Calculations on monoclinic Na2AuInAs2 in P2_1/m, monoclinic (start: HSE06) with G₀W₀@HSE06 with spin-orbit coupling yield an energy margin of the topological classification (G0W0) of 0.32 eV.